{"formula": "Ti₃N₃F₂", "sg": "No. 139", "xc": "DFT (r2SCAN)", "bulk modulus [GPa]": 223}
{"formula": "Al₂ZnGeSb₄", "sg": "No. 121", "xc": "r2SCAN+rVV10", "bulk modulus [GPa]": 56}
{"formula": "InBe₂LiTe₄", "sg": "No. 82", "xc": "r2SCAN+rVV10", "bulk modulus [GPa]": 45}
{"formula": "Pd₇Fe₅Se₈", "sg": "No. 6", "xc": "DFT (r2SCAN)", "bulk modulus [GPa]": 92}